Calculated properties

## HgZnCdSe3 (Cc), +1% uniaxial strain along [010]
PBEsol results
remark: without LO-TO splitting
top zone-centre optical mode: 209 1/cm

## lanthanum scandate (P-6m2)
r²SCAN results
remark: without LO-TO splitting
top zone-centre optical mode: 656 1/cm

## FeCo5Al3Si3 (Imm2)
r²SCAN results
remark: doubtful
crystallographic density Dx: 6.623 g/cm^3
avg. NN distance rNN: 2.400 angstrom
lattice constant a: 3.941 angstrom
unit cell dimension b: 11.82 angstrom
cell parameter along the c axis: 5.549 angstrom
average nearest-neighbor distance around Co (CN = 8): 2.410 angstrom

## ScGa2AlN4 (P2/m)
PBEsol results
crystallographic density Dx: 5.774 g/cm^3
avg. NN distance rNN: 2.090 angstrom
lattice constant a: 5.162 angstrom
unit cell dimension b: 3.030 angstrom
cell parameter along the c axis: 5.210 angstrom
angle between the a and c axes of the conventional cell: 109.3 °